{"compound": "fcc Ni", "system": "(311) slab, film thickness 14.5 Å", "method": "LDA", "γ_surf [J/m2]": 2.9, "measured": "Ni (Fm-3m): mean surface energy 2.385 J/m² (high temperature, printed temperature unit doubtful)"}